Task: estimate the transition-state theory on HSE06-D3(BJ)//r2SCAN+rVV10 with a ωB97M-V cluster correction result for the etch step (*O)SiF3 + HF(g) + MeOH(g) → *OH + CH3OH(g) + SiF4(g) (HF breaking the last Si-O back bond, with MeOH as the proton's relay; once the site has reacted with 2 HF) on α-cristobalite SiO2(101) surface with 4.9 single silanols/nm² (lateral cell size: 1.63 nm²) (remark: r2SCAN+rVV10 missed its lab check on barriers; the products lie above the transition state; the saddle may be that of another motion).
Answer: log10 of the rate constant in s⁻¹ for passage from the adsorbed state through the TS at 25 °C 2.0, log10 of the rate constant in s⁻¹ for passage from the adsorbed state through the TS at 250 °C 6.1 and log10 of the rate constant in s⁻¹ for passage from the adsorbed state through the TS at 600 °C 8.2